Calculated properties

crystal  system  method  computed widest gap in the density of states around E$_F$ [eV]  computed energy gap between occupied and unoccupied states [eV]  experiment
β-NaFeO2-type magnesium silicon nitride  N-site As (AsN) (site 1 of 2), 1/16 substitution  hybrid DFT (HSE06)  4.094  4.094  undoped MgSiN2 (Pna21): band gap 5.6 eV (X-ray emission and absorption)